DFT results

Au5 Ta1 in #12 (pressure: 3 GPa) was studied in DFT (r2SCAN) (remark: without LO-TO splitting), where its highest phonon wavenumber at q = 0 (without LO–TO splitting) equals 164 cm^-1.
Within PET-OMAD-S (machine-learned potential), C1 Co1 N2 in #194 (biaxially strained by -1% in the (0001) plane) (remark: without LO-TO splitting) is found to have a highest phonon wavenumber at q = 0 (without LO–TO splitting) of 1903 cm^-1.
PbCdSn2Se4 in P2/m (+1.6% biaxial strain in the (001) plane) was studied in BEEF-vdW (remark: without LO-TO splitting), where its highest phonon wavenumber at q = 0 (without LO–TO splitting) equals 142 cm^-1.
Within DFT (PBEsol), Ba4 O10 Pb3 in #139 (remark: without LO-TO splitting) is found to have a highest phonon wavenumber at q = 0 (without LO–TO splitting) of 608 cm^-1.
Bi2 O1 Se2 in #12 was studied in rVV10 (remark: without LO-TO splitting), where its highest phonon wavenumber at q = 0 (without LO–TO splitting) equals 507 cm^-1.
Within DFT (PBEsol), Cs1 Li2 O4 V1 in #121 (remark: without LO-TO splitting) is found to have a highest phonon wavenumber at q = 0 (without LO–TO splitting) of 811 cm^-1.
As2 Ga3 In2 Sb3 in #160 (biaxially strained by +0.5% in the (101̄0) plane) was studied in DFT (PBEsol) (remark: without LO-TO splitting), where its highest phonon wavenumber at q = 0 (without LO–TO splitting) equals 243 cm^-1.
N1 V3 in #182 (in the unit cell of W₃N) was studied in DFT (PBEsol) (remark: without LO-TO splitting), where its highest phonon wavenumber at q = 0 (without LO–TO splitting) equals 592 cm^-1.